DFT results

HSE run on Sc3Pt2Sn3 (P31m), neutral Sc vacancy, 24-atom cell finished: DOS within ~0.4 eV of EF = 0.359 states/eV per atom
GGA-PBEsol run on Ba4SrGaAl5 (#187), V(Ga)^{0} defect, supercell size: 44 atoms finished: DOS within ~0.4 eV of EF = 0.630 states/eV per atom
mBEEF run on Hf2Zr2TiSe10 (#156) finished: theoretical largest gap near EF = 0.390 eV, theoretical HOMO-LUMO energy gap ΔEHL = 0.390 eV
TM run on Fe2Ga2S5, In(Fe) defect in a sheet, substitution level 1/8 (remark: not the ground state) finished: degree of spin polarisation around EF = -50.47 %, total spin magnetic moment of the cell = 25.99 μB, largest on-site spin moment = 3.378 μB
r²SCAN run on ScZn2 (#189), V(Sc)^{0} defect, supercell size: 27 atoms finished: average displacement of first-nearest-neighbor atoms away from the defect site = -0.106 angstrom, maximum host-atom displacement Δr_max = 0.352 angstrom
LDA run on (100) AgBiSTe surface (#129), slab thickness = 7.0 Å (remark: doubtful: it includes the strain energy of another functional's geometry) finished: specific surface energy = 0.39 J m-2
r²SCAN run on Y2ScAlO6 (P21/c) finished: effective mass of electrons = 1.32 m0
HISS run on (010) TlGaO2 surface (#46), slab thickness = 4.0 Å finished: theoretical bandgap energy = 3.64 eV
LDA run on Rh8LiSn15 (#44) finished: DOS within ~0.4 eV of EF = 0.433 states/eV per atom
r²SCAN run on YAlC (#63) finished: average volume per atom = 16.4 Å³ per atom
GGA-PBEsol run on tetratantalum hafnium pentacarbide (#87), F(C) defect (next to 2 Hf and 4 Ta), substitution level 1/15 finished: ΔE_sub = -1.32 eV
rev-vdW-DF2 run on (10-11) LaGa2Si2 surface (#164), slab thickness = 13.0 Å finished: DOS within ~0.2 eV of EF = 0.354 states/eV per atom